Computed values

| Compound | Space group | Method | Density of states within about 0.2 eV of the Fermi energy [states/eV per atom] |
|---|---|---|---|
| ZrMoN2 | P-6m2 | LDA | 0.275 |